Calculated properties

Calculations on YAuOS (Cmme) (+2% biaxial strain in the (001) plane) with GW (G₀W₀@r2SCAN) yield a calculated Eg^dir of 1.039 eV.
With PBE0, we obtain for Tl3ZnAsSe4 (P1, #1) a calculated Eg^dir of 1.371 eV.